{"formula": "monoclinic hafnium oxide", "sg": "P21/c, #14", "case": "interstitial Pd atom", "xc": "DD-RSH-CAM", "remark": "this charge state isn't settled", "distance from the Pd atom to its nearest neighbour, O (charge +4) [Å]": 1.92, "distance from the Pd atom to its nearest neighbour, O (charge +3) [Å]": 1.95, "distance from the Pd atom to its nearest neighbour, O (charge +2) [Å]": 1.97, "distance from the Pd atom to its nearest neighbour, O (charge +1) [Å]": 2.09, "distance from the Pd atom to its nearest neighbour, O (charge 0) [Å]": 2.08, "distance from the Pd atom to its nearest neighbour, O (charge -2) [Å]": 2.13}